Simulation summary

## gas-phase dissociative electron attachment e⁻ + SiMe3(NCO) → SiMe2(NCO)⁻ + CH3
CCSD(T)//ωB97X-D3(BJ) results
remark: not checked against measurements
0 K thermochemical limit for the reaction: 2.39 eV

## 3C-SiC (F-43m) with As on 6.25% of the Si sites (3.0×10²¹ cm⁻³), periodic array of neutral dopants, at the undoped r2SCAN lattice, no spin-orbit coupling
r²SCAN results
remark: the same calculation in HSE06 missed its lab check
Fermi energy EF above the valence-band maximum (VBM): 2.647 eV
electron optical mass: 0.426 m_e
bare plasma frequency ωp: 3.13 eV

## beta-Si3N4, B-on-Si substitution (B_Si), charge 0, spin 1/2, about Cs symmetry, nucleus: Si with 4 N at 1.73 to 1.76 Å, 3.25 Å from the atom with the most spin, mean of 2 alike
r2SCAN on HSE06 geometries results
remark: the isotropic part lacks core polarization
²⁹Si Fermi contact term: 5.13 MHz
anisotropic ²⁹Si hyperfine constant b (A∥ = a + 2b): -0.50 MHz

## the reaction Al(C2H5)Cl* → Al(C2H5)* + Cl* on Al/Rh-terminated RhAl(110)
rev-vdW-DF2 results
remark: this method missed its lab check
ETS − EIS, with the adsorbed reactant as initial state: 0.09 eV